formula & symmetry & functional & Hill-averaged shear modulus G$_H$ [GPa] & Hill Young's modulus E$_H$ [GPa] & C11 [GPa] & C12 [GPa] & C13 [GPa] & C33 [GPa] \\
\hline
VTaC$_2$ & P4/mmm & SevenNet-0 (machine-learned potential) & 106.0 & 287.0 & 454.9 & 308.2 & 166.3 & 783.5 \\